{"compound": "clean W(110)", "system": "surface W atom (bonded to 10 W, and to C of the adsorbate; level with the adsorbate-free surface's top heavy atom; one of 2 alike) beside the adsorbed product of the step CoCp2 → Co(C5H5)* + C5H5*, surface coverage 0.88 nm⁻²", "method": "r2SCAN on r2SCAN+rVV10 geometries", "remark": "the product may have lower forms", "Bader charge of W (ground state) [e]": 0.13, "Bader charge of W (with the core hole, counting its charge) [e]": -0.45, "range of the initial-state W 4f7/2 shifts over the like atoms (highest less lowest) [eV]": 0.22}